Computed values

Q: What does r²SCAN+rVV10 give for HCl-dosed m-ZrO2(-111), initially clean, at an uptake of 3.0 HCl nm⁻² (simulation cell with a 1.33 nm² cross-section parallel to the surface) (remark: from a provisional projection)?
A: The initial mean ICOHP of intact O–Zr backbonds, surface O later bonded to 1 added H is -5.80 eV and the mean ICOHP of the intact O–Zr back bonds after modification, for surface O bonded to 1 added H is -3.56 eV.